Within PBEsol+DMFT, PtNi3 (C2/m) is found to have a maximum long-time d-shell magnetic moment in the paramagnetic phase of 0.381 μ_B, a largest equal-time local magnetic moment of any d shell of 1.050 μ_B and a quasi-particle mass in units of the bare band mass of 2.095.
Cobalt at the manganese position (Co$_{Mn}$) in AuMnLa$_2$N (P4/mmm) (x_Co = 16.7%) was studied in PBEsol+DMFT, where its maximum long-time d-shell magnetic moment in the paramagnetic phase equals 3.550 μ_B and its largest equal-time local magnetic moment of any d shell equals 3.721 μ_B.
The (0 0 1) surface of NbTaV$_2$O$_8$ (Immm) (10.0 Å thick layer) was studied in PBEsol+DMFT, where its maximum long-time d-shell magnetic moment in the paramagnetic phase equals 1.949 μ_B and its largest equal-time local magnetic moment of any d shell equals 2.170 μ_B.
Within PBEsol+DMFT, boron at the nitrogen position (B$_{N}$) (site 4 of 8) in CrMo$_5$Ti$_2$N$_8$ (P3m1) (x_B = 12.5%) is found to have a maximum long-time d-shell magnetic moment in the paramagnetic phase of 0.140 μ_B and a largest equal-time local magnetic moment of any d shell of 1.806 μ_B.
The (0 1 0) surface of MoCrY$_2$CSi$_2$ (Cm) (7.4 Å thick layer) was studied in PBEsol+DMFT, where its maximum long-time d-shell magnetic moment in the paramagnetic phase equals 1.010 μ_B and its largest equal-time local magnetic moment of any d shell equals 2.221 μ_B.
A neutral vacancy on the oxygen sublattice (V$_{O}$) (next to 1 Fe) in Fe$_3$Sr$_4$LiO$_{12}$ (Im$\bar{3}$m) (40-atom host supercell) was studied in PBEsol+DMFT, where its maximum long-time d-shell magnetic moment in the paramagnetic phase equals 3.328 μ_B and its largest equal-time local magnetic moment of any d shell equals 3.537 μ_B.
Fe3Si (Fm-3m) was studied in PBEsol+DMFT, where its maximum long-time d-shell magnetic moment in the paramagnetic phase equals 2.305 μ_B and its largest equal-time local magnetic moment of any d shell equals 2.581 μ_B.
Within PBEsol+DMFT, hexagonal iron germanide (P6/mmm) is found to have a maximum long-time d-shell magnetic moment in the paramagnetic phase of 1.020 μ_B, a largest equal-time local magnetic moment of any d shell of 1.918 μ_B and a quasi-particle mass in units of the bare band mass of 2.566.
A neutral vacancy on the silicon sublattice (V$_{Si}$) (next to 4 Co, 1 Pd and 4 Pt) in PdPtCo$_2$Si$_2$ (P4mm) (24-atom host supercell) was studied in PBEsol+DMFT, where its maximum long-time d-shell magnetic moment in the paramagnetic phase equals 0.741 μ_B and its largest equal-time local magnetic moment of any d shell equals 1.520 μ_B.
Within PBEsol+DMFT, Pd$_5$Mn (C2/m) (remark: not the ground state) is found to have a maximum long-time d-shell magnetic moment in the paramagnetic phase of 4.148 μ_B and a largest equal-time local magnetic moment of any d shell of 4.218 μ_B.
Al substituting for Ga in MnCoGa2 (I4/mmm) (1 in 16) was studied in PBEsol+DMFT, where its maximum long-time d-shell magnetic moment in the paramagnetic phase equals 2.618 μ_B and its largest equal-time local magnetic moment of any d shell equals 2.966 μ_B.
Within PBEsol+DMFT, a neutral vacancy on the tin sublattice (V$_{Sn}$) in SnNi$_2$Sb (P$\bar{6}$m2) (32-atom host supercell) is found to have a maximum long-time d-shell magnetic moment in the paramagnetic phase of 0.072 μ_B and a largest equal-time local magnetic moment of any d shell of 0.975 μ_B.